1. K2ZnTe2 (Ibam): r2SCAN+rVV10, harmonic square root of the one-axis MSD of tellurium atoms at 298 K from vdW-corrected r²SCAN 0.1406 angstrom